Simulation summary

## AgCuIn2Te4 (I-42m), -2% biaxial strain in the (001) plane
B3LYP results
calculated smallest direct gap: 0.975 eV